crystal  system  functional  remark  Hill bulk modulus [GPa]  Hill shear modulus [GPa]
polar orthorhombic (Pca21) ZrO2 with La on 12.5% of the cation sites and W on 6.25% of the cation sites  stress-free, one quasi-random Zr26La4W2O64 cell  GGA-PBEsol  not checked against measurements  175  77